rutile GeO2 (P42/mnm, no. 136), Cr-on-Ge substitution (Cr_Ge), charge +1, spin 1/2, about D2h symmetry
functional: PBEsol on HSE06 geometries
sum of Cr atomic spin populations: 1.09 electrons
sum of Ge atomic spin populations: 0.04 electrons
sum of O atomic spin populations: -0.14 electrons